HSE06 gives Hg5S3SeTe (R3m) a V/N of 28.4 Å3/atom.
LDA predicts that CsPSSe2 (Immm, orthorhombic) has a V/N of 28.7 Å3/atom.
PBEsol predicts that Ra4SO3 (C2/m, monoclinic) has a V/N of 26.4 Å3/atom.
GFN1-xTB (tight binding) gives Ni3Si (P63/mmc) a V/N of 12.6 Å3/atom.